Computed values

Within r²SCAN on HSE06 geometries, a Ca(Al)-Y(Al) pair in wurtzite AlN (charge +1, spin 1, about Cs symmetry, nucleus: N with 3 Al at 1.90 to 1.95 Å and 1 Ca at 2.21 Å, with the most spin, mean of 2 alike) is found to have a CQ(¹⁴N) of 4.61 MHz and a Voronoi spin population of the atom of 0.693 electrons.
Be on Ga's site in wurtzite GaN (P63mc) (charge 0, spin 1/2, about C3v symmetry, nucleus: N with 3 Ga at 1.94 Å, with the most spin) was studied in r²SCAN on HSE06 geometries, where its CQ(¹⁴N) equals 3.94 MHz and its Voronoi spin population of the atom equals 0.733 electrons.
Within r²SCAN on HSE06 geometries, the point defect N(B) in zinc-blende BN (charge -1, spin 1/2, about Cs symmetry, nucleus: N with 4 B at 1.54 to 1.57 Å, 2.38 Å from the atom with the most spin, mean of 2 alike) is found to have a CQ(¹⁴N) of -0.39 MHz and a Voronoi spin population of the atom of 0.019 electrons.